| Formula | Symmetry | Functional | Remark | Result |
|---|---|---|---|---|
| Ge$_2$HfSi$_2$Ti | C2, #5 | PET-OMat-S (machine-learned potential) | - | Voigt–Reuss–Hill shear modulus 84.38 GPa; E$_{VRH}$ 205.5 GPa |
| Mn$_4$O$_3$S$_5$ | Pm, #6 | PET-OMat-S (machine-learned potential) | not the ground state | Voigt–Reuss–Hill shear modulus 21.51 GPa; E$_{VRH}$ 55.68 GPa; highest phonon frequency at q = 0 for the cell used in the calculation 531.0 cm-1; Hill-averaged Poisson ratio 0.294; v$_L$ (polycrystal) 4.491 km/s; polycrystalline transverse sound velocity 2.424 km/s |
| Al$_2$InN$_3$ | Cmc2$_1$, #36 | r2SCAN meta-GGA | - | Voigt–Reuss–Hill shear modulus 103.7 GPa; E$_{VRH}$ 262.3 GPa; energy of mixing ΔE$_{mix}$ (reference states: InN and AlN, both in space group P63mc) 7.244 meV/atom; Hill-averaged Poisson ratio 0.265; empirical-model Hv 15.65 GPa; v$_L$ (polycrystal) 8.121 km/s |
| CN$_2$NbTi$_2$ | Immm, #71 | SevenNet-0 (machine-learned potential) | - | Voigt–Reuss–Hill shear modulus 137.3 GPa; E$_{VRH}$ 356.8 GPa |